Computed values

When Zn4La3Ge4 (space group C2/m, No. 12) is calculated with r2SCAN meta-GGA, the occupation n_4s per Ge atom is 1.5, the normalized first moment of the occupied Ge 4s projected density of states about E_F is -8.80 eV, the occupation n_4p per Ge atom is 3.3 and the normalized first moment of the occupied Ge 4p projected density of states about E_F is -2.73 eV.